Within PBEsol, the band of the umbrella of CH3 bonded to O (3 modes per cell) at the reacting site after the step O-H* + Si(nPr)(OMe)3 → O-Si(OMe)3* + C3H8 on amorphous SiO2 with 4.1 OH per nm² (1.5 nm² cell) (remark: not checked against measurements; one small patch, and a learned potential made the glass; the product may have lower forms; rough, from few k-points) is found to have a sum of the two in-plane components of the infrared intensity per cell of 14 km/mol. The reaction O-H* + ZnMe2 → O-ZnMe* + CH4 (first ligand exchange) on hydroxylated m-HfO2(-111) with 2.3 terminal and 2.3 bridging OH per nm² (calculated in a cell of 1.31 square nanometers) was studied in r2SCAN+rVV10 (remark: not checked against measurements; the reference surface relaxed to a lower form), where its reaction energy with reactants and products at infinite separation equals -1.57 eV, its ΔE_rxn from separated reactants to products still adsorbed on the surface equals -1.76 eV and its volatile by-product desorption energy equals 0.19 eV.